Calculated properties

PBEsol predicts that Ti6IrCo (100) [I4/mmm, #139] (slab thickness = 8.5 Å) has an E_vac − EF of 4.03 eV.

HSE06 predicts that the neutral point defect Zr_{Ti} (site 2 of 3) in ordered Zr0.625Ti0.375N [P2/m, #10] (32-atom cell, μi = μi(pure element)) (remark: doubtful: it includes the strain energy of another functional's geometry) has a ΔEf of -0.19 eV.

PBEsol gives Y4CoCuS2 [Pm] an atomic volume of 20.3 Å^3/atom.

r2SCAN+SOC predicts that HfCu2Si2 [I4/mmm] has a calculated energy band gap of 0.00 eV.

r2SCAN+SOC predicts that the neutral point defect V_{Pd} (site 3 of 5) in NbPd14Ag [P4/mmm, #123] (periodic cell with 32 atoms) has a N(E) within ~0.4 eV of EF of 1.020 states/eV per atom.

HSE06 gives the neutral point defect V_{Ga} (site 2 of 5) in Ga5AlN5As [P3m1, #156] (periodic cell with 48 atoms) a M_tot per cell of 1 μ_B and a largest on-site spin moment of 0.253 μ_B.

PET-OMAD-S (machine-learned potential) predicts that the neutral point defect Pd_{i} in SrPdP [P-6m2, #187] (24-atom cell, μi = μi(pure element)) has a ΔEf of 0.70 eV.

r2SCAN predicts that ordered Mg0.25Cd0.5Hg0.25S [Pm, #6] has a calculated largest Eg near the Fermi energy of 1.506 eV and a calculated E_LUMO − E_HOMO of 1.506 eV.

r2SCAN gives the point defect As_{Se} in yttrium fluoroselenide [P-6m2, #187] (doped with 25% arsenic) a length of lattice vector a of 3.951 Å, a unit-cell parameter c of 4.087 Å, a mean dopant-site bond length (CN = 12) of 3.069 Å and a relative change in volume per atom of 0.929 %.

LDA gives the neutral point defect V_{Ca} (7-fold site) in Ca5Bi3O12 [P-62m, #189] (periodic cell with 40 atoms) a N(E) within ~0.4 eV of EF of 0.038 states/eV per atom.

MGGAC gives Ni2ZnSn2Pb2 [Cm, #8] a N(E) within ~0.4 eV of EF of 0.409 states/eV per atom.

LDA gives La4AgZn2Al [R-3m] a N(E) within ~0.4 eV of EF of 0.918 states/eV per atom.